Calculated properties

tetragonal HoPd2Si2 (space group I4/mmm, No. 139) by SCAN+rVV10 => magnetic moment 0.8 μ_B/atom
orthorhombic thallium nickelate (TlNiO3) (space group Pnma, No. 62), (100) facet, 10.6 Å slab by DFT (PBEsol) => magnetic moment 0.1 μ_B/atom
MgMoF6 (space group C2/m), sheet, 2 layers by HLE16 => magnetic moment 0.2 μ_B/atom
hexagonal MgGdAg(10-10) (space group P-62m, No. 189), 6.6 Å slab by HSE06 hybrid DFT (remark: not the ground state; doubtful: the cell's symmetry or starting geometry may have kept it from a lower structure) => magnetic moment 2.7 μ_B/atom
rhombohedral CoO8Cl2 (space group R-3, No. 148), 2D form, 2 monolayers by r2SCAN meta-GGA => magnetic moment 0.3 μ_B/atom
monoclinic MnPtSeS3 (space group Pm, No. 6) by SCAN+rVV10 (remark: not the ground state) => magnetic moment 0.5 μ_B/atom
Co4Ni (space group Immm), (001) surface, 12.2 Å film by DFT (PBEsol) => magnetic moment 1.5 μ_B/atom
CoPt2Ni4, slab model of the (100) surface, roughly 8 angstroms thick, using the ordered phase's crystallographic axes, outermost platinum atoms replaced by palladium by r2SCAN meta-GGA => magnetic moment 0.9 μ_B/atom
monoclinic Ti2MnTe6 (space group C2/m, No. 12), 2D form, 1-layer-thick film by HISS => magnetic moment 0.4 μ_B/atom
V2SnO6 (space group P-31m), (11-20) surface, 4.9 Å film by DFT (PBEsol) => magnetic moment 0.0 μ_B/atom
Y2V2O7 (space group C2/m), (110) surface, 16.0 Å film by r2SCAN meta-GGA => magnetic moment 0.2 μ_B/atom
orthorhombic ordered EuSe1.5S0.5 (space group Imm2, No. 44) by SOGGA => magnetic moment 2.0 μ_B/atom